HSE06 hybrid DFT run on Ag2Fe2Rh8Al3Ga [#139] (remark: doubtful: it includes the strain energy of another functional's geometry) finished: formation energy = -0.69 eV per atom
HSE06 hybrid DFT run on W6Mo(001) surface [#139], 11.0 Å thick layer finished: calculated band gap = 0.00 eV
r2SCAN+SOC run on Ir2ZnGa(110) surface [#123], 10.6 Å thick layer finished: calculated band gap = 0.00 eV
PBEsol+DMFT run on TiV3C2P2 [#156] finished: largest lasting moment of a d shell in the paramagnet = 0.097 μB, largest instantaneous moment of a d shell = 1.770 μB, mass enhancement of the quasiparticles = 1.171
DFT (PBEsol) run on CoIr3Pt4Si4 [I-42m] finished: formation energy = -0.51 eV per atom
HISS run on SmTlSe2 [#166] finished: largest spin moment on one atom = 5.473 μB
PET-MAD-S 1.6 (machine-learned potential) run on Pt2AgB [R3m], (11-20) surface, 4.5 Å film finished: surface energy = 1.39 J/m²
HSE06 hybrid DFT run on LaAuIn [Pnma], (001) surface, 12.3 Å film finished: calculated band gap = 0.00 eV
r2SCAN meta-GGA run on PtAg3 [#221], zinc incorporated on the platinum sublattice, 1-in-8 replacement finished: substitution energy = -0.14 eV
HSE06 hybrid DFT run on FePd3Cu(001) surface [#63], 7.7 Å thick layer (remark: doubtful: it includes the strain energy of another functional's geometry) finished: surface energy = 1.55 J/m²
r2SCAN meta-GGA run on HfTiMoCo(110) surface [#216], 6.6 Å thick layer finished: density of states within about 0.2 eV of the Fermi level = 1.155 states/eV per atom
PET-OMat-S (machine-learned potential) run on Sc2Hf2Co3 [#166] finished: formation energy = -0.30 eV per atom